{"compound": "VAlO2", "space_group": "R-3m", "method": "DFT-PBEsol", "elastic stiffness constant C13 [GPa]": 120.5, "elastic stiffness constant C33 [GPa]": 530.3, "elastic stiffness constant C44 [GPa]": 87.93, "ν (Hill average)": 0.287, "v_L (polycrystal) [km/s]": 8.325, "polycrystalline transverse sound velocity [km/s]": 4.550}
{"compound": "ScAuO2", "space_group": "R-3m", "method": "DFT-PBEsol", "elastic stiffness constant C13 [GPa]": 118.8, "elastic stiffness constant C33 [GPa]": 388.4, "elastic stiffness constant C44 [GPa]": 18.70, "ν (Hill average)": 0.367, "v_L (polycrystal) [km/s]": 4.992, "polycrystalline transverse sound velocity [km/s]": 2.285}
{"compound": "STeTlY", "space_group": "R3m, No. 160", "method": "DFT (LDA)", "elastic stiffness constant C13 [GPa]": 29.66, "elastic stiffness constant C33 [GPa]": 61.67, "elastic stiffness constant C44 [GPa]": 19.01, "ν (Hill average)": 0.297, "v_L (polycrystal) [km/s]": 3.225, "polycrystalline transverse sound velocity [km/s]": 1.733}
{"compound": "CuPt₂W", "space_group": "P4/mmm, No. 123", "method": "DFT-PBEsol", "elastic stiffness constant C13 [GPa]": 204.7, "elastic stiffness constant C33 [GPa]": 334.1, "elastic stiffness constant C44 [GPa]": 146.0, "direction-averaged Drude plasma frequency [eV]": 5.916, "intraband plasma frequency ω_p (E ∥ ab) [eV]": 6.118, "intraband plasma frequency ω_p (E ∥ c) [eV]": 5.490}
{"compound": "NiTeW", "space_group": "P3m1, No. 156", "method": "BEEF-vdW", "elastic stiffness constant C13 [GPa]": 60.66, "elastic stiffness constant C33 [GPa]": 184.2, "elastic stiffness constant C44 [GPa]": 18.42, "ν (Hill average)": 0.334, "v_L (polycrystal) [km/s]": 3.490, "polycrystalline transverse sound velocity [km/s]": 1.742}
{"compound": "Ni₂RuW", "space_group": "P4/mmm, No. 123", "method": "DFT-PBEsol", "elastic stiffness constant C13 [GPa]": 209.0, "elastic stiffness constant C33 [GPa]": 414.6, "elastic stiffness constant C44 [GPa]": 177.8, "direction-averaged Drude plasma frequency [eV]": 4.240, "intraband plasma frequency ω_p (E ∥ ab) [eV]": 4.192, "intraband plasma frequency ω_p (E ∥ c) [eV]": 4.335}
{"compound": "AuTiZr₂", "space_group": "P4/mmm, No. 123", "method": "DFT-PBEsol", "elastic stiffness constant C13 [GPa]": 119.8, "elastic stiffness constant C33 [GPa]": 151.6, "elastic stiffness constant C44 [GPa]": 76.88, "direction-averaged Drude plasma frequency [eV]": 3.396, "intraband plasma frequency ω_p (E ∥ ab) [eV]": 3.769, "intraband plasma frequency ω_p (E ∥ c) [eV]": 2.489}
{"compound": "CaCdO₂", "space_group": "R3̄m, No. 166", "method": "DFT-PBEsol", "elastic stiffness constant C13 [GPa]": 85.68, "elastic stiffness constant C33 [GPa]": 195.5, "elastic stiffness constant C44 [GPa]": 49.17, "ν (Hill average)": 0.310, "v_L (polycrystal) [km/s]": 5.915, "polycrystalline transverse sound velocity [km/s]": 3.103}
{"compound": "CsRbMg2P2", "space_group": "P4mm", "method": "DFT-PBEsol", "elastic stiffness constant C13 [GPa]": 13.69, "elastic stiffness constant C33 [GPa]": 26.14, "elastic stiffness constant C44 [GPa]": 12.62, "ν (Hill average)": 0.202, "v_L (polycrystal) [km/s]": 3.793, "polycrystalline transverse sound velocity [km/s]": 2.318}
{"compound": "AgCoTi", "space_group": "I4mm, No. 107", "method": "DFT-PBEsol", "elastic stiffness constant C13 [GPa]": 124.2, "elastic stiffness constant C33 [GPa]": 185.0, "elastic stiffness constant C44 [GPa]": 73.86, "ν (Hill average)": 0.385}
{"compound": "ordered MgS₀.₂Te₀.₈", "space_group": "I4̄m2, No. 119", "method": "DFT (r2SCAN)", "elastic stiffness constant C13 [GPa]": 35.45, "elastic stiffness constant C33 [GPa]": 47.83, "elastic stiffness constant C44 [GPa]": 20.39, "ν (Hill average)": 0.340, "v_L (polycrystal) [km/s]": 4.144, "polycrystalline transverse sound velocity [km/s]": 2.038}
{"compound": "AgClCs₂", "space_group": "R3m, No. 160", "method": "DFT-PBEsol", "elastic stiffness constant C13 [GPa]": 7.72, "elastic stiffness constant C33 [GPa]": 18.85, "elastic stiffness constant C44 [GPa]": 6.91, "ν (Hill average)": 0.323, "v_L (polycrystal) [km/s]": 2.021, "polycrystalline transverse sound velocity [km/s]": 1.034}